First-principles data

Crystal & Space group & System & Theory & Remark & Result \\
\hline
Ga2Se2Te & I4_1md & under biaxial strain of +1.5% in the (001) plane, other dimensions fixed & MACE-MPA-0 (machine-learned potential) & - & strain energy 2.529 meV per atom; average in-plane stress (σxx + σyy)/2 (tensile > 0) 0.873 GPa \\
L10-ordered MnGa & - & uniaxially strained by +3% along [110], zero transverse strain & DFT-PBEsol & not the ground state & mean nearest-neighbour distance 2.566 Å; min. Mn–1NN distance 2.566 Å; distance from Mn to its farthest first-shell neighbor 2.821 Å \\
GdAgOSe & P4/nmm & +3% (001) biaxial strain & DFT-PBEsol & - & strain perpendicular to the (001) plane -3.449 % \\
Mg3Pb4S7 & R-3m & [1-100]–[0001] shear strain: +2.25% & DFT-PBEsol & - & average DOS within approximately ±0.4 eV of the Fermi level 0.043 states/eV per atom; strain energy 1.684 meV per atom; σ_shear 1.086 GPa \\